Within r²SCAN+rVV10, rhombohedral Cs3Tm3PuS8 (space group R-3m) is found to have an average net Bader charge per Cs atom of 0.81 e, an average net Bader charge per Tm atom of 1.98 e, an average net Bader charge per Pu atom of 1.97 e and an average net Bader charge per S atom of -1.29 e.

tetragonal Na2BaPu2O7 (space group I4/mmm) was studied in r²SCAN, where its V/N equals 15.5 A^3/atom.

Within r²SCAN, cubic uranium trioxide (space group Pm-3m) is found to have a principal EFG component Vzz at the U site of 0.00 ×10²¹ V/m², a principal EFG component Vzz at the O site of 3.90 ×10²¹ V/m², a quadrupole asymmetry parameter for oxygen of 0.00, a modulus of the oxygen nuclear quadrupole coupling e²Qq/h of 2.41 MHz and a highest pure quadrupole resonance frequency of oxygen of 0.724 MHz.

Within r²SCAN, ScAgAuZn (space group F-43m) is found to have an imaginary dielectric function ε2 (interband only) at 3 eV of 8.7 and an imaginary dielectric function ε2 (interband only) at 5 eV of 9.9.